{"compound": "tetragonal intermetallic OsIn2Ga", "space_group": "#136", "method": "r2SCAN+rVV10", "calculated lowest direct bandgap [eV]": 1.03}
{"compound": "trigonal Nb2CBi", "space_group": "#164", "system": "(0001) facet", "method": "DFT-r2SCAN", "r²SCAN adsorption energy E_ads of molecularly adsorbed H2O [eV]": -0.10}